DFT results

[r2SCAN+SOC] Sn₆Pd₆Ca (C2/m), Sb_Sn center (site 2 of 3), 1 in 12 (remark: doubtful: it includes the strain energy of another functional's geometry): substitution energy E_sub = 0.28 eV
[HSE06] Ga₂V₃N (P4₁32), B_N center, 1 in 4 (remark: doubtful: it includes the strain energy of another functional's geometry): substitution energy E_sub = 1.24 eV